Simulation summary

## TaNbC2 (P-6m2), (11-20) surface, 4.5 Å film
PET-MAD-S 1.6 (machine-learned potential) results
surface energy per unit area: 2.97 J/m2